crystal, case, theory, remark, C–H separation at the saddle point for the bond that breaks [angstrom], minimum possible magnitude of the transition state's imaginary frequency [cm^-1], ZPE(TS) − ZPE(separated reactants) [eV]
bare Ru(0001) slab, "reaction NiCp2 → C10H9Ni* + H* (by C-H scission; NiCp2 = bis(cyclopentadienyl)nickel), 1.01 nm² supercell", r²SCAN+rVV10, crowded by its periodic images, 1.55, 841, -0.29